| compound | system | method | remark | result |
|---|---|---|---|---|
| amorphous Ga2O3 | Ga atom (bonded to 4 O; 3.93 Å from the defect) at interstitial H (charge -1; as a hydroxyl; nearest metals Ga at 2.4 Å, Ga at 2.5 Å, Ga at 2.5 Å, Ga at 2.6 Å and Ga at 2.7 Å) | DFT (r2SCAN) | such values missed their lab check; a learned potential made the glass; metals trap two of the electrons, and in HSE06 such forms are almost never as stable as charge +1; includes a lasting rearrangement of the glass | quadrupole coupling C_Q of ⁷¹Ga 17.4 MHz; field-gradient asymmetry η 0.38 |
| low-density amorphous InGaZnO4 (4.75 g/cm³) | Ga atom (bonded to 4 O; 3.99 Å from the defect) at interstitial H (charge -1; as H on metal; nearest metals Zn at 1.6 Å, Zn at 1.7 Å, Ga at 3.7 Å, In at 3.8 Å and Zn at 3.9 Å) | LAK on r2SCAN geometries | such values missed their lab check; a learned potential made the glass; usually not the lowest form at this charge; includes a lasting rearrangement of the glass | quadrupole coupling C_Q of ⁷¹Ga 30.4 MHz |
| a-In–Ga–Zn–O with cation ratio In:Ga:Zn = 1:3:2 | Ga atom (bonded to 4 O; 3.79 Å from the defect) at an O vacancy holding two H (charge +2; as one H on metal and a hydroxyl; the missing O was bonded to 2 Ga and 1 Zn; nearest metals Ga at 1.9 Å, Ga at 2.0 Å, Zn at 2.9 Å, Ga at 3.3 Å and Ga at 3.3 Å) | DFT (r2SCAN) | such values missed their lab check; a learned potential made the glass | quadrupole coupling C_Q of ⁷¹Ga -9.0 MHz; field-gradient asymmetry η 0.35 |
| amorphous In-Ga-Zn oxide (In:Ga:Zn = 1:2:1) | Ga atom (bonded to 5 O at 1.83 to 2.08 Å), defect-free, quenched sample 1 | r2SCAN with semicore states | such values missed their lab check; a learned potential made the glass | quadrupole coupling C_Q of ⁷¹Ga -19.1 MHz |
| a-In–Ga–Zn–O with cation ratio In:Ga:Zn = 1:1:2 | Ga atom (bonded to 4 O at 1.81 to 1.89 Å) (the lower in coupling of 2 such), defect-free, melt-quenched sample 2 | HSE06 on r2SCAN geometries | such values missed their lab check; a learned potential made the glass | quadrupole coupling C_Q of ⁷¹Ga -13.3 MHz |
| a-In–Ga–Zn–O with cation ratio In:Ga:Zn = 2:1:1 | Ga atom (bonded to 5 O at 1.91 to 2.07 Å), defect-free, melt-quenched sample 1 | r2SCAN with semicore states | such values missed their lab check; a learned potential made the glass | quadrupole coupling C_Q of ⁷¹Ga 14.9 MHz |
| a-In–Ga–Zn–O with cation ratio In:Ga:Zn = 2:2:1 | Ga atom (bonded to 4 O; 2.90 Å from the defect) at interstitial H (charge -1; as a hydroxyl; nearest metals Zn at 2.4 Å, In at 2.7 Å, In at 2.8 Å, Ga at 2.9 Å and In at 3.1 Å) | DFT (r2SCAN) | such values missed their lab check; a learned potential made the glass; metals trap two of the electrons, and in HSE06 such forms are almost never as stable as charge +1 | quadrupole coupling C_Q of ⁷¹Ga 25.1 MHz; field-gradient asymmetry η 0.69 |
| amorphous oxide of In and Ga in the atomic ratio 3:1 | Ga atom (bonded to 5 O at 1.92 to 2.10 Å), defect-free, melt-quenched sample 4 | LAK on r2SCAN geometries | such values missed their lab check; a learned potential made the glass | quadrupole coupling C_Q of ⁷¹Ga 12.2 MHz |
| amorphous In-Ga-Zn oxide (In:Ga:Zn = 5:1:3) | Ga atom (bonded to 4 O; 3.53 Å from the defect) at an O vacancy (charge 0; the missing O was bonded to 2 In, 1 Ga and 1 Zn; nearest metals Ga at 1.7 Å, Zn at 1.7 Å, In at 2.5 Å, In at 3.0 Å and Ga at 3.5 Å) | DFT (r2SCAN) | such values missed their lab check; a learned potential made the glass | quadrupole coupling C_Q of ⁷¹Ga -19.6 MHz; field-gradient asymmetry η 0.60 |